crystal, space group, theory, remark, heat of formation [eV/atom]
Pb₆STe₂Se₃, "C2/m, monoclinic", DFT (LDA), doubtful: it includes the strain energy of another functional's geometry, -0.48
Ca6Pt2Au, P-31m, PET-MAD-S 1.6 (machine-learned potential), -, -0.66
InGa₄P₂As₃, "I4̄m2, tetragonal", DFT (r2SCAN), -, -0.44
Hf₃Zr₂Mn, "Cmmm, orthorhombic", DFT (r2SCAN), -, 0.01
PtBiS, "P2₁3, cubic", DFT (LDA), doubtful: it includes the strain energy of another functional's geometry, -0.36
ZrCoBC, "P4/nmm, tetragonal", SevenNet-0 (machine-learned potential), -, -0.64
Cs₂Tl₃I₂Br₃, "C2/m, monoclinic", DFT (r2SCAN), -, -1.38
SnTe₂, "P3̄m1, trigonal", PET-OMat-S (machine-learned potential), doubtful: it relaxed to a cell whose proportions differ from the given one's by over 8%, -0.15
Ca₂Au₂AsSb, "P3m1, trigonal", DFT (PBEsol), -, -0.84
Nb₂CN, "Imm2, orthorhombic", DFT (r2SCAN), -, -0.85
MgSnGe₂O₆, "R3, rhombohedral", DFT (PBEsol), doubtful: it includes the strain energy of another functional's geometry, -1.80
Sc₃AgRh₂Ge₃, "Amm2, orthorhombic", r²SCAN+SOC, -, -0.88
Ag4Fe2Sn2Se7S, Pm, DFT (PBEsol), not the ground state, -0.17
Fe₆Ga, "R3̄m, rhombohedral", DFT (PBEsol), -, -0.07
Hf₃S₂Se₂Te₂, "C2, monoclinic", rev-vdW-DF2, -, -1.28
Y₃RuIn₃Ge₂, "P6̄2m, hexagonal", DFT (PBEsol), -, -0.67
WRu₄, "I4/m, tetragonal", PET-OMat-S (machine-learned potential), -, 0.06
TaNb₃Co₂Si₄, "C2, monoclinic", DFT (r2SCAN), -, -0.68
UAsTe, "P4/nmm, tetragonal", SCAN+rVV10, doubtful: it includes the strain energy of another functional's geometry, -0.59
Sc₂N, "P6₃mc, hexagonal", optB88-vdW, doubtful: it includes the strain energy of another functional's geometry, -1.57
BaCa3Ag4Se2Te2F4, I4mm, hybrid DFT (HSE06), -, -2.09
BaTa₂Se₆, "C2/m, monoclinic", PET-MAD-S 1.6 (machine-learned potential), -, -1.07
Ca2FeO3Br, P4/nmm, HSE06+D3(BJ), not the ground state; doubtful: it includes the strain energy of another functional's geometry, -2.53
La₈P₃NS₃, "R3̄m, rhombohedral", PET-OMat-S (machine-learned potential), -, -1.69